Calculated properties

Task: estimate the HSE06 result for Cu2In5 [C2/m, no. 12].
Answer: electronic density of states near the Fermi level (within about 0.2 eV) 0.330 states/eV per atom

Q: What does PBEsol give for Cu2Al [I4/mmm]?
A: The electronic density of states near the Fermi level (within about 0.2 eV) is 0.239 states/eV per atom, the Fermi-surface average of vF is 10.31 10⁵ m/s, the modulus of rigidity (Hill average) is 44.05 GPa, the VRH Young's modulus is 120.1 GPa, the C11 is 160.0 GPa and the C12 is 153.3 GPa.

Q: What does vdW-DF-cx give for HfLi4Sc5 [P4/mmm, no. 123]?
A: The electronic density of states near the Fermi level (within about 0.2 eV) is 1.517 states/eV per atom.

Task: estimate the r2SCAN+rVV10 result for a sheet of PdNb2S6.
Answer: electronic density of states near the Fermi level (within about 0.2 eV) 0.139 states/eV per atom

Task: estimate the r2SCAN+D4 result for GaSTeTl [P3m1, no. 156] (+3% biaxial strain in the (0001) plane, other dimensions held).
Answer: electronic density of states near the Fermi level (within about 0.2 eV) 0.069 states/eV per atom

Task: estimate the HSE06 result for Sb4Ti3 [I4/mmm, no. 139].
Answer: electronic density of states near the Fermi level (within about 0.2 eV) 0.399 states/eV per atom

Task: estimate the r2SCAN result for CoFe5Ni3Pt [P4mm, no. 99] (-0.8% biaxial strain in the (001) plane).
Answer: electronic density of states near the Fermi level (within about 0.2 eV) 0.673 states/eV per atom, spin polarisation in the vicinity of the Fermi level -62.35 % and maximum spin magnetic moment on a single atom 3.128 μB

Q: What does LDA give for TlPtF3 [Pm-3m]?
A: The electronic density of states near the Fermi level (within about 0.2 eV) is 0.259 states/eV per atom.

Q: What does HSE06 give for ordered TiCuGe0.5Si0.5Sb [P-4m2, no. 115]?
A: The electronic density of states near the Fermi level (within about 0.2 eV) is 0.206 states/eV per atom, the modulus of rigidity (Hill average) is 55.04 GPa, the VRH Young's modulus is 141.0 GPa, the C11 is 188.5 GPa, the C12 is 92.40 GPa and the C13 is 79.74 GPa.

Task: estimate the optB88-vdW result for Ba2CuPt [R3m, no. 160] (-2.25% biaxial strain in the (0001) plane, other dimensions held).
Answer: electronic density of states near the Fermi level (within about 0.2 eV) 0.930 states/eV per atom, Fermi-surface average of vF 2.991 10⁵ m/s, strain energy Es 9.443 meV atom⁻¹ and average in-plane normal stress (+ tensile, − compressive) -1.830 GPa

Task: estimate the r2SCAN result for Co2Pt3 [C2/m, no. 12].
Answer: electronic density of states near the Fermi level (within about 0.2 eV) 0.793 states/eV per atom, spin polarisation in the vicinity of the Fermi level -57.93 % and maximum spin magnetic moment on a single atom 2.085 μB

Task: estimate the r2SCAN+rVV10 result for Hf3TaN [Pm-3m].
Answer: electronic density of states near the Fermi level (within about 0.2 eV) 0.502 states/eV per atom